When an In atom (bonded to 6 O; 3.57 Å from the defect) at an O vacancy holding one H (charge +1; as H on metal; the missing O was bonded to 3 In and 1 Zn; nearest metals Zn at 2.0 Å, In at 2.3 Å, In at 2.4 Å, In at 2.8 Å and In at 2.8 Å) in amorphous In-Ga-Zn-O (In:Ga:Zn = 5:1:6) is calculated with LAK on r2SCAN geometries (remark: such values missed their lab check, which had only other elements; a learned potential made the glass), the ¹¹⁵In quadrupole coupling C_Q (eQV_zz/h) is 217 MHz.
We ran r2SCAN on r2SCAN+rVV10 geometries on the reaction Al-O + CH3OH → Al-OCH3 + H-O of one molecule with one Al-O bond in amorphous phase of LaAlO$_{3}$ (lowest value found among bonds of this type) (remark: the same calculation in r2SCAN+rVV10 missed its lab check on reaction energies; a learned potential made the glass; the search is unsure in glasses with a metal; the attacked bond doesn't fully break) and found that its ΔE$_{rxn}$ (vs. free molecule + empty glass, negative = favourable) is -0.12 eV.
When VN(100), starting from the clean surface, with 6.0 N per nm² each exchanged for 3 Cl (A = 0.67 nm² per surface cell) is calculated with r2SCAN+rVV10 (remark: a rebuilt layer, which a real surface needn't reach; its electronic state is in doubt), the mean atoms-in-molecules (AIM) charge on added Cl attached to 3 V and sitting more than 0.6 Å below the highest of them is -0.64 e and the average Cl-V bond length for added Cl bonded to 3 V (at least one of them more than 0.6 Å above the Cl) is 2.442 Å.
When the first transition state in the aqueous cleavage of the Si-O bond of Si(OSi(OH)3)F2-OSi(OH)3 (a cluster model of SiO2) by water (helped by H3PO4) (3 further explicit waters, etchant at 1 mol/L, associative path; at this point: Si-O forms) is calculated with B3LYP-D4/C-PCM, the r(Si–O_leaving) is 1.616 Å, the magnitude of the imaginary vibrational frequency is 182 cm⁻¹, the d(Si–O) of the forming bond is 2.282 Å and the angle between the forming bond and the leaving-group bond is 80 deg.
We ran HSE06 ΔSCF on r2SCAN+rVV10 geometries on a C atom (in C4H10O2Sb; bonded to 2 H, O and C; one of 2 alike) of the adsorbed product of the step Si-H* + Sb(OEt)3 → Si-Sb(OEt)2* + EtOH on Si(100)-(2×1) with the dangling bond of every dimer atom saturated by one H (θ = 0.85 nm⁻²) (remark: not checked against measurements; the product may have lower forms; less sure, as electrons probably drifted into a level that the hole pulls down) and found that its core-level C 1s binding-energy shift (relative to C bonded to 2 H, O and C in gaseous Sb(OEt)3) is -1.28 eV.
When Mg on Zr's site in monoclinic ZrO2 [P21/c] (net spin 1 μB at charge -1 and 0 μB at charge -2) is calculated with DD-r2SCAN (remark: one charge is never the lowest (negative U); such barriers missed their lab check, and real ones can be far lower), the classical electron-capture energy barrier from the crossing of the configuration-coordinate curves, initial charge -1 is 1.87 eV.
We ran r2SCAN+rVV10 on MoO$_{2}$Cl$_{2}$ on the clean TiO$_{2}$-terminated tetragonal SrTiO$_{3}$(001) surface (coverage 0.83 per nm², reacted: split into MoO2 (on O and Ti) and 2 × Cl (on Ti), 2 Mo-Cl bonds opened) (remark: not checked against measurements; the real surface's reconstruction is left out; other products may be lower) and found that its reactive adsorption energy from the gas (negative if exothermic) is -3.36 eV.
We ran ωB97X-D3(BJ) on the gas-phase addition Mo((CH3)3CN)2Cl2 + BH3 → MoH(BH2NC(CH3)3)((CH3)3CN)Cl2 (remark: a species has a lower, rearranged form) and found that its internuclear distance R(B-H) of the ruptured bond in the reaction product is 3.27 Å, its Mayer bond index for the cleaved B-H bond in the product is 0.00, its new Mo–H bond length in the product is 1.69 Å, its Mo–H Mayer bond order in the product (new bond) is 0.93, its new B–N bond length in the product is 1.38 Å and its B–N Mayer bond order in the product (new bond) is 1.23.
We ran PBEsol (partly with r2SCAN force constants) + T-matrix and Boltzmann transport on a hydrogen-for-arsenic substitution in zinc-blende InAs (1×10²⁰ cm⁻³ neutral defects, hydrogen relaxed off-site into a vacancy–interstitial-like configuration) (remark: the same calculation in r2SCAN missed its lab check; from a small supercell, whose images affect the defect strongly; the host's gap nearly or wholly closes in this functional; rough, as a distortion around the defect is nearly unstable) and found that its κ$_{L}$ (300 K, boundary MFP 20 nm) is 2.11 W/(m·K), its κ$_{L}$ (300 K, boundary MFP 100 nm) is 3.41 W/(m·K) and its κ$_{L}$ (300 K, boundary MFP 1000 nm) is 5.39 W/(m·K).
When the recoil ejection of Al from the surface of initially bare Al(100), then modified (added F: 0.8 per nm²) (kick along the outward normal to the Al atom, which has 8 Al-Al and 1 Al-F bonds to the surface and lies 1.16 Å below the highest atom, 1.27 nm² cell at 0 K, one trajectory after a recoil of 4.996 eV) is calculated with r2SCAN molecular dynamics, the magnetization integrated over the atomic spheres of the Al at 9 fs is 0.00 μ_B, the magnetization integrated over the atomic spheres of the Al at 19.08 fs is 0.00 μ_B, the magnetization integrated over the atomic spheres of the Al at 29.83 fs is 0.00 μ_B, the magnetization integrated over the atomic spheres of the Al at 41.45 fs is 0.00 μ_B, the magnetization integrated over the atomic spheres of the Al at 51.93 fs is 0.00 μ_B and the magnetization integrated over the atomic spheres of the Al at 65.77 fs is 0.00 μ_B.
We ran RPBE on rescaled r2SCAN geometries on the sulfur interstitial in hexagonal Ti [P6$_{3}$/mmc] (most favorable site, S 6-fold coordinated to Ti, μ_S referenced to H$_{2}$S consumed and H$_{2}$ formed) (remark: not checked against measurements) and found that its E$_{sol}$ (no ZPE) is -1.33 eV and its dissolution energy with r2SCAN zero-point correction is -1.39 eV.
We ran LAK on r2SCAN geometries on InAlP2 (P-4m2) with Cd on 3.12% of the In sites (3.4×10²⁰ cm⁻³) (ordered alloy, periodic array of neutral dopants, at the undoped r2SCAN lattice, no spin-orbit coupling) (remark: not checked against measurements) and found that its Fermi level depth below the valence band maximum (undoped host, rigid-band approximation, same hole concentration) is 0.142 eV and its rigid-band DOS at E$_{F}$ of the host at the same p-type carrier concentration is 4.5e+21 per eV per cm³.
We ran r2SCAN meta-GGA on an extra Nb atom in hydrogenated amorphous silicon nitride (SiN:H) with 20% H (mean over cells' lowest sites) (remark: not checked against measurements; the glass is a bond-switching model; the guest binds to a flaw of the glass in some cells) and found that its (+2/+3) charge transition level above the VBM is 0.60 eV.
When an H on metal at interstitial H (charge -1) in amorphous In-Ga-Zn-O (In:Ga:Zn = 2:1:1) is calculated with LAK on r2SCAN geometries (remark: such values missed their lab check, which had only other elements; a learned potential made the glass; some sites aren't minima in HSE06; some sites include a lasting rearrangement of the glass; most sites probably have a lower form), the size of the quadrupole coupling C_Q of ²H, mean over the 6 sites where it's bonded to 1 In and 1 Ga is 0.055 MHz.
We ran harmonic transition-state theory on rev-vdW-DF2 on the SiH$_{3}$SiH$_{2}$–H bond-breaking step Si$_{2}$H$_{6}$* → SiH$_{3}$SiH$_{2}$* + H* on Si-terminated NbSi$_{2}$(10$\bar{1}$2) with 3.9 N(CH$_{3}$)$_{2}$ nm⁻² preadsorbed (lateral cell area: 1.53 nm²) (remark: this method missed its lab check on clean surfaces' barriers; the layer rearranges into a higher form than its reference, and a lower one may exist) and found that its log10 of the reactive uptake coefficient at 300 °C, excluding site blocking by the layer is -1.1.
We ran HSE06 hybrid DFT on interstitial Ta in α-Al2O3 [R-3c] (in its lowest form at each charge) (remark: not checked against measurements) and found that its relaxation volume in charge state +1 with the Fermi level at the valence band maximum is 22.7 Å³ and its relaxation volume for q = +1, E$_{F}$ at the CBM is 31.0 Å³.
We ran PBEsol on HSE06 geometries on the complex formed by a germanium-for-silicon substitution and a hafnium-for-silicon substitution in beta-Si$_{3}$N$_{4}$ (charge -1, spin 1/2, about C1 symmetry, nucleus: Ge with 4 N at 1.79 to 1.83 Å, part of the defect, 3.33 Å from the atom with the most spin) (remark: this charge is never the stable one) and found that its nuclear quadrupole coupling constant C$_{Q}$ of ⁷³Ge is 18.6 MHz and its net unpaired spin inside the atomic Voronoi polyhedron is 0.003 electrons.
When the reaction Al(CH3)2Cl* → Al(CH3)2* + Cl* on Al-terminated θ-CuAl2(001) precovered with 1.1 iPr-amd per nm² (1.83 nm² cell, iPr-amd: N,N'-diisopropylacetamidinate) is calculated with harmonic transition-state theory on r2SCAN+rVV10//rev-vdW-DF2 (remark: the same calculation in rev-vdW-DF2 missed its lab check on clean surfaces' barriers; may be too fast, as any rise to the separated fragments isn't counted), the base-10 logarithm of the forward reaction rate constant in s⁻¹ at 200 °C is 8.9, the base-10 logarithm of the forward reaction rate constant in s⁻¹ at 300 °C is 9.6, the base-10 logarithm of the forward reaction rate constant in s⁻¹ at 400 °C is 10.1 and the log10 of the reactive uptake coefficient at 300 °C, excluding site blocking by the layer is 0.0.
When the reaction SiH2(g) + Cl* → SiH2Cl* (insertion in a surface bond) at a surface Sn atom next to Ge on Cl-covered Ge(001)-2×1 (2.56 nm² cell) is calculated with rev-vdW-DF2//r2SCAN+rVV10 (remark: not checked against measurements; a lower path may exist; a structure isn't fully relaxed), the transition state energy with respect to the isolated reactants is -1.61 eV.
We ran r2SCAN ΔSCF on r2SCAN+rVV10 geometries on an As atom (bonded to 3 H, and to Ga of the surface) of intact adsorbed AsH3 on bare GaN(10-10) (coverage 1.01 per nm²) (remark: not checked against measurements) and found that its arsenic 3d5/2 core-electron binding energy shift (ΔCEBE) from As bonded to 3 H in gaseous AsH$_{3}$ is -0.38 eV, its ΔBE_initial(As 3d5/2) vs. As bonded to 3 H in AsH$_{3}$(g) is 1.71 eV and its final-state relaxation contribution to the As 3d5/2 chemical shift from arsenic bonded to 3 hydrogen atoms in the free AsH$_{3}$ molecule is -2.09 eV.
When a free-standing ZrO$_{2}$ slab (parent phase: polar orthorhombic Pca21, orientation: (111), cation layers: 6) (polar axis c, with 1 × (OH⁻ added on the positive face and H⁺ added on the negative face), doped with 1 La for Zr and 1 interstitial H per 46 Å² cell, dopants in the outermost cation layer at the polarization's negative face) is calculated with PBEsol on r2SCAN+rVV10 geometries (remark: the same calculation in r2SCAN+rVV10 missed its lab check), the energy of segregation from the slab's innermost layers (negative when energetically favourable) is -1.896 eV per La.
When an ordered monolayer of the alkyne C10H18 (R-C≡CH → RCC* + ½ H2, R = octyl) on bare Pt(111) surface (4.28 molecules/nm², 2 per cell) is calculated with r2SCAN+rVV10 on rev-vdW-DF2 geometries (remark: this kind of calculation missed its lab check; such changes were mostly too negative), the work function shift ΔΦ on coating is -2.54 eV.
When Co migration by the vacancy mechanism in TiSi2 [Cmcm] (on Si's site, paired with a vacancy of Si, axes a < c < b) is calculated with r2SCAN meta-GGA, the Bader charge of Co in the lowest-energy configuration is -0.47 e, the magnetic moment of Co in the lowest-energy state is 0.85 μ_B, the relaxation volume Ω$_{rel}$ of the lowest-energy state is -6.5 Å³, the nearest cobalt-silicon separation in the lowest-energy state is 2.39 Å and the nearest cobalt-titanium separation in the lowest-energy state is 2.50 Å.
We ran HSE06 on r2SCAN geometries on a Zn atom (bonded to 4 O; to 5 O without the defect; 2.31 Å from the defect) at an O vacancy holding one H (charge -1; as H on metal; the missing O was bonded to 1 Ga and 3 Zn; nearest metals Zn at 1.8 Å, Zn at 1.9 Å, Ga at 2.3 Å, Zn at 2.4 Å and Zn at 3.3 Å) in amorphous GaZnO_x (Ga/Zn = 1/2) (remark: such values missed their lab check; a learned potential made the glass; metals trap two of the electrons, and in HSE06 such forms are almost never as stable as charge +1; includes a lasting rearrangement of the glass) and found that its ⁶⁷Zn C_Q is -25.8 MHz.